Calculated properties

With DFT (PBE), we obtain for Ge3Si3N8 (R-3m) (+1.5% biaxial strain in the (0001) plane) a relative change in the (0001) interplanar spacing of -0.410 %. With DFT (PBEsol), we obtain for ScZnAlO4 (R3m) (-2% biaxial strain in the (0001) plane) a relative change in the (0001) interplanar spacing of 1.704 %. With DFT (PBE), we obtain for wurtzite AlSb (P63mc) (+0.5% biaxial strain in the (0001) plane) a relative change in the (0001) interplanar spacing of -0.219 %. With rev-vdW-DF2, we obtain for PbGe2SnTe5 (P3m1) (+2% biaxial strain in the (0001) plane) a relative change in the (0001) interplanar spacing of -2.830 %. Calculations on hexagonal BaVSe3 (P63/mmc) (+3% biaxial strain in the (0001) plane) with DFT (PBE) yield a relative change in the (0001) interplanar spacing of -1.506 %. Calculations on rhombohedral Sb (-1% biaxial strain in the (0001) plane) with DFT (PBE) yield a relative change in the (0001) interplanar spacing of 1.229 %. With DFT (PBEsol), we obtain for BaAlSiH (P3m1) (-1.6% biaxial strain in the (0001) plane) a relative change in the (0001) interplanar spacing of 1.371 %. With DFT (PBE), we obtain for InBP2 (R3m) (+2.4% biaxial strain in the (0001) plane) a relative change in the (0001) interplanar spacing of -0.953 %. With DFT (PBE), we obtain for hexagonal LaCl3 (P63/m) (-2.4% biaxial strain in the (0001) plane) a relative change in the (0001) interplanar spacing of 2.174 %. Calculations on InNbS4 (P-6m2) (+2.4% biaxial strain in the (0001) plane) with PBE+D3(BJ) yield a relative change in the (0001) interplanar spacing of -5.047 %. Calculations on WN (P63/mmc) (-3% biaxial strain in the (0001) plane) with DFT (PBEsol) yield a relative change in the (0001) interplanar spacing of 1.763 %. With PBE+D3(BJ), we obtain for SnPt3SSe7 (P3m1) (+1.6% biaxial strain in the (0001) plane) a relative change in the (0001) interplanar spacing of -2.556 %.